Simulation summary

r2SCAN+rVV10 run on Zr-doped BaTiO3 perovskite (4 Zr replacing Ti per 8 f.u.), one quasi-random cell, stress-free (remark: not checked against measurements) finished: energy relative to 0.5 perovskite BaTiO3 + 0.5 perovskite BaZrO3 = 34.8 meV per formula unit